According to DFT-PBE, ordered Hf$_{0.5}$Zr$_{0.5}$ in Cmmm (at 4.5 GPa) has a longest center-to-vertex distance in the Hf coordination polyhedron of 3.159 Å and a change in cell volume of -4.282 %. At the GW (G0W0 from PBE) level, ordered Si$_{0.5}$Sn$_{0.5}$ in F$\bar{4}$3m (+1% uniaxial strain along [111]) shows a calculated lowest direct band-gap energy E$_{dir}$ of 0.841 eV. At the SevenNet-l3i5 (machine-learned potential) level, CrMoN2 in Cm shows a formation energy of -0.46 eV per atom. In experiments on Si0.5Ge0.5 (alloy, amorphous), the optical gap is 1.45 eV (film, hydrogenated a-Si,Ge:H, about 50 at.% Ge, glow discharge, Tauc plot). At the SCAN level, wurtzite Si$_{0.5}$Ge$_{0.5}$ shows a calculated band-gap energy of 0.67 eV. At the DFT-r2SCAN level, Ta3Zr2C5 in I4/mmm shows a formation energy of -0.86 eV per atom. As measured, Sr (Im-3m) has a density of 2.52 g/cm³ (γ, bcc, high-temperature phase, actual measurement temperature unclear) and a = 4.87 Å (γ, cI2, above 605 °C). According to DFT-PBEsol, Sr in Im$\bar{3}$m has a mass density of 2.848 g/cm³, a mean NN distance of 4.049 Å, a lattice parameter a of 4.675 Å and a ⟨d⟩ from the Sr site to its 8 NNs of 4.049 Å. At the DFT-PBE level, GeSiCSn in R3m (-1.2% biaxial strain in the (10-10) plane) shows a mean density of states in a window of roughly ±0.2 eV centred on E$_{F}$ of 0.222 states/eV per atom, a strain energy per atom of 2.659 meV atom⁻¹ and an average in-plane stress (tensile positive) of -1.912 GPa. At the SevenNet-0 (machine-learned potential) level, the lanthanum silicide La$_{3}$Si$_{2}$ in P4/mbm (-1.5% biaxial strain in the (110) plane, other dimensions held) shows a strain energy per atom of 4.554 meV atom⁻¹ and an average in-plane stress (tensile positive) of -1.810 GPa. At the MACE-MPA-0 (machine-learned potential) level, L12 Fe3Ni in Pm-3m (-1% uniaxial strain along [001]) shows a strain energy per atom of 0.167 meV atom⁻¹ and a uniaxial stress (+ tensile, − compressive) of -0.434 GPa. At the rigid-ion Morse (force field) level, ordered Ba$_{0.5}$Ca$_{0.5}$ZrO$_{3}$ in Imm2 (-2.25% uniaxial strain along [100], other dimensions held) shows a strain energy per atom of 6.953 meV atom⁻¹ and a uniaxial stress (+ tensile, − compressive) of -7.232 GPa. According to HSEsol, Cs4TiSnCl12 in P4/mmm (at 2 GPa) has a calculated band-gap energy of 3.61 eV. At the DFT (LDA) level, In in P6/mmm shows a mean density of states in a window of roughly ±0.2 eV centred on E$_{F}$ of 0.487 states/eV per atom and an average Fermi velocity of 12.14 10⁵ m/s. According to DFT (LDA), the tantalum molybdenum nitride TaMo$_{5}$N$_{6}$ in C2/m has a mean density of states in a window of roughly ±0.4 eV centred on E$_{F}$ of 0.412 states/eV per atom. At the PET-OMAD-S (machine-learned potential) level, ordered NbAs$_{0.5}$P$_{0.5}$ in Cm (+1% uniaxial strain along [100]) shows a strain energy per atom of 0.750 meV atom⁻¹ and a uniaxial stress (+ tensile, − compressive) of 1.513 GPa. According to DFT-PBE, LiCu$_{3}$In$_{2}$ intermetallic in P$\bar{3}$m1 has a formation energy of 0.07 eV per atom. At the PET-OMat-S (machine-learned potential) level, the cesium lanthanum zirconium selenide CsLaZr$_{2}$Se$_{6}$ in P$\bar{6}$m2 shows a formation energy of -1.31 eV per atom. At the WC level, the vanadium tantalum oxide VTaO$_{4}$ in Cmmm shows a mean density of states in a window of roughly ±0.2 eV centred on E$_{F}$ of 0.536 states/eV per atom, a spin polarization around the Fermi energy of 88.35 % and a largest local magnetic moment (spin contribution) of 1.541 μB. At the HSE03 level, Pb$_{3}$S$_{2}$Te in P$\bar{3}$m1 shows a calculated band-gap energy of 0.89 eV. According to DFT (LDA), ordered Sn$_{0.5}$Si$_{0.5}$O$_{2}$ in F$\bar{4}$3m (remark: doubtful) has a hole eff. mass (directional harmonic avg.) of 1.963 m_0. At the GFN1-xTB (tight binding) level, GeSi$_{11}$ in Cm shows a K$_{0}$ of 83 GPa. At the DFT-PBEsol level, BaNbMnP2 in I-4m2 shows a mean atomic volume of 20.1 Å^3/atom. According to DFT-PBE, InGaPSb in P3m1 has a mean atomic volume of 28.2 Å^3/atom. According to DFT (LDA), CsPbI$_{2}$Br perovskite in P4/mmm (remark: doubtful: it includes the strain energy of another functional's geometry) has an E − E(Pmmm) of 0.65 meV atom⁻¹. At the DFT-r2SCAN level, Cs$_{2}$ZrBr$_{3}$I$_{3}$ in R3m (+2% biaxial strain in the (0001) plane) shows a hole eff. mass (directional harmonic avg.) of 0.908 m_0, a strain energy per atom of 1.795 meV atom⁻¹ and an average in-plane stress (tensile positive) of 0.355 GPa. According to PET-OMAD-S (machine-learned potential), TiSn intermetallic in P6$_{3}$/mmc has a mean atomic volume of 24.2 Å^3/atom. In experiments on Sn3N4 (γ, spinel, Fd-3m), the band gap is 1.55 eV. At the LAK level, Sn3N4 in P31c shows a calculated lowest direct band-gap energy E$_{dir}$ of 0.786 eV. At the HSE06@PBE level, Cs2Tl2I3Cl3 in R3m (+1% biaxial strain in the (0001) plane, other dimensions held) shows a calculated band-gap energy of 1.17 eV. According to PET-OMat-S (machine-learned potential), ordered NbAs$_{0.25}$P$_{0.75}$ in C2 (-2% biaxial strain in the (001) plane) has a strain energy per atom of 17.44 meV atom⁻¹ and an average in-plane stress (tensile positive) of -8.768 GPa. At the DFT-PBEsol level, MgGeSb2 in Pna21 (+1% biaxial strain in the (001) plane, other dimensions held) shows an effective mass of electrons of 0.04 m_0. According to DFT-PBEsol, the gold sulfide AuS in Fm$\bar{3}$m has a mean atomic volume of 17.3 Å^3/atom. At the PW91 level, the titanium tungsten carbide Ti$_{5}$WC$_{3}$ in Cm shows a mean density of states in a window of roughly ±0.2 eV centred on E$_{F}$ of 0.622 states/eV per atom. According to r2SCAN+D3(BJ), ordered GaAs$_{0.75}$P$_{0.25}$ in Cm (-2% biaxial strain in the (001) plane) has a mean atomic volume of 21.4 Å^3/atom.